Computed values

IrY₂LaO₇ (Cmcm, no. 63); HSE06 (remark: doubtful: it includes the strain energy of another functional's geometry); alloy formation enthalpy from the Cmcm parent compounds La₃IrO₇ and Y₃IrO₇ -29.42 meV/atom